Computed values

formula	space group	case	theory	remark	result
4H-CSi	-	interstitial H atom paired with B at the C position, 4H polytype, charge 0, on the C site with 4 Si at 1.89 Å, atom: Si with 3 C at 1.88 to 1.91 Å and 1 B at 1.94 Å, 1.9 Å from the defect	PBEsol ΔSCF on r2SCAN geometries	such values missed their lab check; the frozen core may make Si's shifts 10 to 20% too large	Si 2p core-level shift relative to the same site in the perfect crystal -0.45 eV; Si 2p binding energy minus its site-averaged value in the defect-free lattice -0.43 eV
monoclinic HfO2	P21/c	Se on O's site, on the O site with 3 Hf neighbours at a mean 2.08 Å, net spin 0 μB at charge +6 and 1 μB at charge +5, in a metastable form at charge +5	DD-r2SCAN	it has rearranged away from the named sites; one charge is never the lowest (negative U); an unsure charge correction; such values missed their lab check	relaxation energy in charge state +6, from the equilibrium geometry of charge state +5 2.23 eV; dimensionless Huang–Rhys coupling constant S for the defect relaxing in charge state +6 from its charge +5 geometry 44; ħΩ (charge +6, +6/+5 configuration coordinate) 48 meV; relaxation energy in charge state +5, from the equilibrium geometry of charge state +6 1.55 eV; dimensionless Huang–Rhys coupling constant S for the defect relaxing in charge state +5 from its charge +6 geometry 60; ħΩ (charge +5, +6/+5 configuration coordinate) 22 meV
NH2/H-terminated Si(100)-(2×1) (one of each per dimer, all NH2 on one side of the row)	-	etch step (*Si)2(*SiH)Si(NH2) + HF(g) + H2O(g) → (*Si)(*SiH)SiF(NH2) + *SiH + H2O(g) (HF breaking the Si-Si back bond, with H2O as the proton's relay), in-plane cell area of 1.18 nm²	transition-state theory on HSE06-D3(BJ)//r2SCAN+rVV10	r2SCAN+rVV10 missed its lab check on barriers	log10 of the elementary-step rate constant in s⁻¹ from the adsorbed state at T = 25 °C -22.7; log10 of the elementary-step rate constant in s⁻¹ from the adsorbed state at T = 250 °C -7.8; log10 of the elementary-step rate constant in s⁻¹ from the adsorbed state at T = 600 °C 0.2
amorphous InGaZnO4 of low density (5.24 g/cm³)	-	In atom (bonded to 5 O; 3.74 Å from the defect) at an O vacancy (charge +2; the missing O was bonded to 2 Ga and 1 Zn; nearest metals Zn at 2.8 Å, Ga at 3.0 Å, Ga at 3.1 Å, Ga at 3.1 Å and Zn at 3.1 Å)	r²SCAN	not checked against measurements; a learned potential made the glass; includes a lasting rearrangement of the glass; without the cell's charged background, about 0.2 eV higher per unit of positive charge; with the core hole its sign may differ	In 1s BE shift (initial state only) vs. mean In BE of the defect-free film 0.03 eV; initial-state In 1s core-level binding energy shift relative to the same atom in the defect-free structure -0.27 eV
gaseous InMeI2	-	name: diiodo(methyl)indium	ωB97M-V//ωB97X-D3(BJ)	not checked against measurements; probably a little low, as the bonds to iodine come out too short	EA_vert 0.33 eV; anion VDE 2.59 eV
clean W(110)	-	tetrakis(ethylmethylamido)hafnium adsorbed on a full inhibitor layer of 3-hexyne (bound by hexyne → C6H9* + ½ H2; 3.4 per nm²), supercell area of 1.48 nm²	rev-vdW-DF2//r2SCAN+rVV10	not checked against measurements	molecular E_ads, negative for exothermic adsorption -0.72 eV
hydroxylated α-cristobalite SiO2(101) (single silanols, 4.9 OH/nm²)	-	Sn atom (in C9H27N3Sn; bonded to 3 N and C, and to O of the surface) of reacted Sn(iPr)(NMe2)3 (turned into C9H27N3Sn (with H2 from the slab, on O)), adsorption density 0.61 nm⁻²	PBEsol ΔSCF on r2SCAN+rVV10 geometries	not checked against measurements; other products may be lower	core-level Sn 3d5/2 binding-energy shift (relative to Sn bonded to 3 N and C in gaseous Sn(iPr)(NMe2)3) 1.25 eV
clean NiAl(110)	-	surface Al atom (bonded to 6 Ni and 3 Al, and to O of the adsorbate; 0.1 Å above the adsorbate-free surface's top heavy atom) beside reacted W(CO)6 (split into C5O5W (on Al and Ni) and CO (on Ni)), adsorption density 1.08 nm⁻²	r2SCAN ΔSCF on r2SCAN+rVV10 geometries	its lab check passed, but had no case like this; other products may be lower	EB(Al 2p3/2) − EB(substrate Al 2p3/2) 0.52 eV; ΔBE_initial(Al 2p3/2) vs. substrate peak 0.58 eV; Al 2p3/2 core-level shift from the substrate line (final-state part only) -0.06 eV